Computed values

1. F$_{2}$ over Mo(110) half covered by a (2×1) O adlayer in threefold hollows, coverage 0.89 per nm², reacted: split into 2 × F (on Mo), 1 F-F bond opened: r2SCAN+rVV10 shortest F_ads–Mo_surf bond distance 2.11 Å
2. CH$_{3}$F on Si-terminated Mo$_{3}$Si(110): rev-vdW-DF2 smallest bond length between F of the adsorbate and Mo of the surface 2.56 Å, r(C–H) within the adsorbate 1.10 Å, r(C–F) within the adsorbate 1.42 Å
3. HfF$_{4}$ on clean β-Mo$_{2}$N(001), coverage 0.69 per nm², intact: r2SCAN+rVV10 (remark: the surface is metastable, as it has a lower form) shortest F_ads–Mo_surf bond distance 2.19 Å, largest-magnitude change in Hf-F bond length on adsorption (signed) 0.145 Å
4. MoF6 adsorbed on Mo/Si-terminated tetragonal MoSi2(110): rev-vdW-DF2 smallest bond length between F of the adsorbate and Mo of the surface 2.18 Å, smallest bond length between F of the adsorbate and Si of the surface 1.84 Å, longest Mo-F bond length in the adsorbate 2.15 Å
5. atomic F adsorbed on bare α-MoO3(010), coverage 0.77 per nm²: r2SCAN+rVV10 shortest F_ads–Mo_surf bond distance 1.98 Å